Computed values

crystal  symmetry  system  method  remark  isotropic ¹¹⁵In hyperfine coupling a [MHz]  axial ¹¹⁵In hyperfine coupling b (A∥ = a + 2b) [MHz]
bixbyite In₂O₃  -  Ge_In–N_O, charge +3, spin 1/2, on the In site with 6 O at a mean 2.19 Å, about C1 symmetry, nucleus: In with 5 O at 2.09 to 2.17 Å, 3.03 Å from the atom with the most spin  DD-PBE0 on HSE06 geometries  the isotropic part lacks core polarization  -17.7  1.84
InGaZnO4  P2/m  Mg on Zn's site next to a vacancy of Zn, Ga and Zn ordered in rows, charge -1, spin 1/2, about C1 symmetry, nucleus: In with 6 O at 2.09 to 2.24 Å, 4.73 Å from the atom with the most spin  r2SCAN on HSE06 geometries  this charge is never the stable one; the isotropic part lacks core polarization  -33.4  0.98